First-principles data

Within HSE06, RhCu2Ga (P4/mmm) is found to have an elastic Debye temperature of 393.2 K.